First-principles data

Q: What does RPBE on r²SCAN geometries give for Ga diffusion via vacancies in molybdenum monocarbide [P$\bar{6}$m2] (substitutional on the C site, paired with V_C) (remark: the same calculation in r2SCAN missed its lab check)?
A: The E$_a$ for diffusion at constant c$_v$ is 1.80 eV.

Q: What does PBEsol on r²SCAN geometries give for Ga diffusion via vacancies in trimolybdenum silicide [Pm$\bar{3}$n] (substitutional on the Mo site, paired with V_Mo) (remark: the same calculation in r2SCAN missed its lab check; an upper bound)?
A: The E$_a$ for diffusion at constant c$_v$ is 1.76 eV.

Task: estimate the PBEsol on r²SCAN geometries result for Zr migration by the vacancy mechanism in Ni2Al3 [P-3m1] (on Ni's site, paired with a vacancy of Ni) (remark: the same calculation in r2SCAN missed its lab check; an upper bound).
Answer: E$_a$ for diffusion at constant c$_v$ 1.89 eV

Q: What does RPBE on r²SCAN geometries give for Fe diffusion via vacancies in tantalum(III) nitride [P$\bar{6}$m2] (substitutional on the Ta site, paired with V_Ta) (remark: the same calculation in r2SCAN missed its lab check)?
A: The E$_a$ for diffusion at constant c$_v$ is 2.59 eV.

Task: estimate the PBEsol on r²SCAN geometries result for Os diffusion via vacancies in Ru1 Ti1 [Pm$\bar{3}$m] (substitutional on the Ti site, paired with V_Ti) (remark: the same calculation in r2SCAN missed its lab check; may not be converged with the cell's size; an upper bound).
Answer: E$_a$ for diffusion at constant c$_v$ 2.80 eV

Q: What does RPBE on r²SCAN geometries give for Cr diffusion via vacancies in divanadium nitride [P$\bar{3}$1m] (on the V sublattice, in a pair with one V vacancy) (remark: the same calculation in r2SCAN missed its lab check)?
A: The E$_a$ for diffusion at constant c$_v$ is 2.29 eV.

Q: What does PBEsol on r²SCAN geometries give for Be diffusion via vacancies in titanium diboride [P6/mmm] (substitutional on the Ti site, paired with V_Ti) (remark: the same calculation in r2SCAN missed its lab check; may not be converged with the cell's size)?
A: The E$_a$ for diffusion at constant c$_v$ is 4.94 eV.

Q: What does PBEsol on r²SCAN geometries give for Os migration by the vacancy mechanism in NiAl [Pm-3m] (starting from Os on Al's site and a vacancy of Al, whose lowest pair has Os moved to Ni's site) (remark: the same calculation in r2SCAN missed its lab check; a lower, disordered structure isn't counted; an upper bound)?
A: The E$_a$ for diffusion at constant c$_v$ is 1.80 eV.

Task: estimate the r2SCAN result for Os diffusion via vacancies in titanium(IV) carbide [Fm$\bar{3}$m] (substitutional on the C site, paired with V_C) (remark: this method missed its lab check; an upper bound).
Answer: E$_a$ for diffusion at constant c$_v$ 1.21 eV

Q: What does RPBE on r²SCAN geometries give for Cd diffusion via vacancies in Al1 C1 Ta2 [P6$_3$/mmc] (substitutional on the Al site, paired with V_Al) (remark: the same calculation in r2SCAN missed its lab check)?
A: The E$_a$ for diffusion at constant c$_v$ is 0.68 eV.

Task: estimate the optB86b-vdW on r²SCAN geometries result for Sb diffusion via vacancies in tungsten monocarbide [P$\bar{6}$m2] (substitutional on the W site, paired with V_W) (remark: the same calculation in r2SCAN missed its lab check).
Answer: E$_a$ for diffusion at constant c$_v$ 3.38 eV

Task: estimate the PBEsol on r²SCAN geometries result for Ca diffusion via vacancies in rhodium monosilicide [Pnma] (Si-substitutional, in a pair with V_Si, axes chosen so that c > a > b) (remark: the same calculation in r2SCAN missed its lab check; an upper bound).
Answer: E$_a$ for diffusion at constant c$_v$ 0.75 eV

Task: estimate the PBEsol on r²SCAN geometries result for Sb diffusion via vacancies in zirconium(IV) carbide [Fm$\bar{3}$m] (substitutional on the Zr site, paired with V_Zr) (remark: the same calculation in r2SCAN missed its lab check; a lower path may be missing).
Answer: E$_a$ for diffusion at constant c$_v$ 2.70 eV

Q: What does RPBE on r²SCAN geometries give for Sc diffusion via vacancies in tantalum disilicide [P6$_2$22] (substitutional on the Ta site, paired with V_Ta) (remark: the same calculation in r2SCAN missed its lab check; an upper bound)?
A: The E$_a$ for diffusion at constant c$_v$ is 5.31 eV.

Task: estimate the RPBE on r²SCAN geometries result for Nb diffusion via vacancies in Al3 Ru2 [I4/mmm] (substitutional on the Al site, paired with V_Al) (remark: the same calculation in r2SCAN missed its lab check; a lower, disordered structure isn't counted; an upper bound).
Answer: E$_a$ for diffusion at constant c$_v$ 1.02 eV

Q: What does optB86b-vdW on r²SCAN geometries give for Pd diffusion via vacancies in N2 Ta1 Ti1 [I4$_1$/amd] (ordered-alloy cell, substitutional defect at N as a complex with a N monovacancy) (remark: the same calculation in r2SCAN missed its lab check)?
A: The E$_a$ for diffusion at constant c$_v$ is 2.43 eV.